Simulation summary

DFT-PBEsol predicts that monoclinic (P21/c) Hf0.75Zr0.25O2 with Al on 12.5% of the cation sites and compensating vacancies on 3.12% of the O sites (stress-free, one quasi-random Hf21Zr7Al4O62 cell) has an average clamped static dielectric constant of 18.3, a smallest principal value of ε$_r$^S (static) of 15.3, an intermediate principal low-frequency dielectric constant at constant strain, ionic plus electronic of 18.8 and a highest principal static k value at fixed strain of 21.0.